Calculated properties

With HSE06 on r2SCAN+rVV10 geometries, we obtain for orthorhombic antipolar ZrO2 (space group No. 61, Pbca) containing scandium on 6.25% and niobium on 6.25% of its cation sites (unstressed, disorder represented by a single Zr28Sc2Nb2O64 quasirandom cell) (remark: not checked against measurements) an energy relative to the polar Pca21 phase of -4.5 meV per formula unit.

Calculations on an O atom (bonded to 3 In and 1 Ga; 3.26 Å from the defect) at an O vacancy (charge 0; the missing O was bonded to 2 In and 1 Ga; nearest metals Ga at 1.6 Å, In at 2.2 Å, In at 2.6 Å, Ga at 3.0 Å and In at 3.6 Å) in a-InGaO (In:Ga = 3:1) with r²SCAN (remark: not checked against measurements; a learned potential made the glass; with the core hole its sign may differ) yield an initial-state O 1s binding-energy shift (relative to its element's mean in the defect-free film) of -0.12 eV and an initial-state O 1s binding-energy shift (relative to the same atom without the defect) of -0.08 eV.

Calculations on the He–Ti pair (neutral atoms, isolated) (lowest-energy spin-unrestricted solution found) with scalar-relativistic r2SCAN yield an expectation value of S² (1.2 Å apart) of 6.00, an expectation value of S² (1.3 Å apart) of 6.00, an expectation value of S² (1.4 Å apart) of 6.00, an expectation value of S² (1.5 Å apart) of 6.00, an expectation value of S² (1.6 Å apart) of 6.00 and an expectation value of S² (1.8 Å apart) of 6.00.

With r2SCAN+rVV10, we obtain for perovskite SrTiO3 ((110) film at +2% biaxial strain, space group Cc) (remark: not checked against measurements) an effective coordination number of Ti of 5.6, a largest displacement of Ti from its ideal site of 0.14 Å and a largest displacement of O from its ideal site of 0.13 Å.

With ωB97M-V/SMD//B3LYP-D4, we obtain for transition state 1 of the aqueous Si(OH)3-NH2 + HCl reaction (Si-N cleavage, silicon nitride cluster model) (3 further explicit waters, etchant at 1 mol/L, its parts already together, associative path; at this point: Si-Cl forms) a Si-N Wiberg bond order (bond to the leaving group) of 0.50, an intrinsic atomic orbital charge on the central Si of 1.82 e, an intrinsic atomic orbital charge on the leaving N of -0.78 e and a Si-Cl Wiberg bond order (forming bond) of 0.35.

Calculations on BH2 adsorbed on Mo(110) precovered with 6.2 Br per nm² (1.12 nm² cell) with r2SCAN+rVV10//rev-vdW-DF2 (remark: the same calculation in rev-vdW-DF2 missed its lab check on clean surfaces) yield a formation energy (against BH3(g) and H2(g)) of -2.09 eV and a change in adsorption energy from the clean surface (positive if weaker) of 0.57 eV.

With HSE06, we obtain for near-interface oxygen vacancy in a-SiO2/a-InGaZnO4, structural model 2 (z = 4.4 Å into a-SiO2 (z = 0 at interface 1), bonding neighbors: 2 Si) (remark: one site in one model; a nearby site is lower; a lower state of another sort isn't counted; not converged with the cell's size; this method missed its lab check) a transition level above valence band of amorphous InGaZnO4 (+2/0) of 1.91 eV, a transition level below conduction band of amorphous InGaZnO4 (+2/0) of 0.71 eV, a transition level above valence band of amorphous SiO2 (+2/0) of 3.15 eV and a transition level below conduction band of amorphous SiO2 (+2/0) of 4.32 eV.

Calculations on (1,3-cyclohexadiene)(p-cymene)ruthenium adsorbed on a full inhibitor layer of acetylacetone (enol) (bound by Hacac → C5H7O2* + ½ H2; 2.5 per nm²) on bare Ru(0001) surface (cell footprint 1.57 nm²) with r2SCAN+rVV10 (remark: not checked against measurements) yield a molecular adsorption energy (negative if bound) of -1.05 eV.

With r²SCAN, we obtain for fluorine interstitial at the coincident-site interface joining the tetragonal polymorph of MoSi2(110) to the N-terminated TiN(111) face (one solute per 0.71 nm² of interface, lattice-matched at 4:9 surface cells with a 0.1° twist, mismatch strain of 0.9% and 0.6% taken up by TiN) (remark: this method missed its lab check; an idealized interface, with no sites tried inside the TiN; the fracture surfaces are metastable) a Rice-Wang change in the work of separation per solute atom (negative if embrittling) (solute on the MoSi2 fracture surface) of -1.53 eV and a change in the work of separation per area (solute on the MoSi2 fracture surface) of -0.35 J/m².

Calculations on In2O3:Ta (Ia-3, 6.25% of In sites, [Ta] = 1.9×10²¹ cm⁻³) (periodic array of neutral dopants, site beside 6 O, at the undoped r2SCAN lattice, site symmetry 2) with r²SCAN (remark: not checked against measurements; another form is close in energy, and other methods may prefer it) yield a linear lattice strain per dopant density of 2.33 Å³ and a calculated change in the band gap from the dopants' lattice strain alone of -0.076 eV.

Calculations on the band of the O-H stretch of hydrogen-bonded OH bonded to two Hf and Mo (one mode per cell) at the reacting site after the step Mo(CO)6 → Mo(CO)5* + CO on hydroxylated monoclinic HfO2(-111) slab carrying 2.3 bridging and 2.3 terminal OH groups per square nanometer (cell covering 1.3 square nanometres) with PBEsol (remark: not checked against measurements; the product may have lower forms) yield an infrared intensity (per cell, field normal to the surface) of 2.8 km/mol.

With r²SCAN, we obtain for an O atom (neighbours Zn at 1.88 Å (which has 4 O), Zn at 1.90 Å (4 O), In at 2.13 Å (5 O); 3.12 Å from the defect) at an O vacancy holding one H (charge -1; as H on metal; the missing O was bonded to 1 In, 1 Ga and 2 Zn; nearest metals Zn at 2.1 Å, In at 2.3 Å, Zn at 2.3 Å, Ga at 2.5 Å and Ga at 3.4 Å) in In-Ga-Zn oxide (amorphous, 1:1:2 metal atomic ratio) (remark: not checked against measurements; a learned potential made the glass; metals trap two of the electrons, and in HSE06 such forms are almost never as stable as charge +1; includes a lasting rearrangement of the glass; without the cell's charged background, about 0.2 eV higher per unit of positive charge; with the core hole its sign may differ) an initial-state O 1s binding-energy shift (relative to its element's mean in the defect-free film) of -0.75 eV and an initial-state O 1s binding-energy shift (relative to the same atom without the defect) of -1.20 eV.

Calculations on the transition state of the gas-phase reaction Si(CH3)2(N(CH3)2)2 + Si(CH3)(OSiH3)3 → Si(CH3)3(N(CH3)2) + Si(OSiH3)3(N(CH3)2) (singlet path; second reactant: a molecular model of a methyl; surface modeled: a low-k organosilicate) with ωB97X-D3(BJ) yield a Si-N distance (breaking bond) of 1.98 Å, a Si-N Mayer bond order (breaking bond) of 0.60, a Si-C distance (breaking bond) of 2.47 Å, a Si-C Mayer bond order (breaking bond) of 0.32, a Si-C distance (forming bond) of 2.20 Å and a Si-C Mayer bond order (forming bond) of 0.66.

With r2SCAN+rVV10, we obtain for single Zr atom on freestanding pristine monolayer GaS (remark: this method missed its lab check; the atom pulls one of the sheet's from its place) an energy relative to the free atom (at the transition state for passing through) of -2.05 eV and an energy relative to bulk Zr (at the transition state for passing through) of 3.91 eV.

With scalar-relativistic r2SCAN, we obtain for the Be–Rh pair (neutral atoms, isolated) (in the lowest electronic state located) a highest occupied orbital energy (0.125 Å apart) of -3.15 eV, a highest occupied orbital energy (0.15 Å apart) of -3.15 eV, a highest occupied orbital energy (0.2 Å apart) of -3.18 eV, a highest occupied orbital energy (0.25 Å apart) of -3.31 eV, a highest occupied orbital energy (0.3 Å apart) of -3.49 eV and a highest occupied orbital energy (0.35 Å apart) of -3.53 eV.

Calculations on bis(ethylbenzene)molybdenum adsorbed on a full inhibitor layer of butanethiol (bound by BuSH → C4H9S* + ½ H2; 5.6 per nm²) on bare (100) face of TiN (cell footprint 1.78 nm²) with transition-state theory on r2SCAN+rVV10 (remark: not checked against measurements; a structure isn't fully relaxed; its electronic state is in doubt; the reference layer relaxed to a lower form; with estimated vibrations) yield a log10 of the rate constant of molecular desorption in s⁻¹ (150 °C) of 12.7.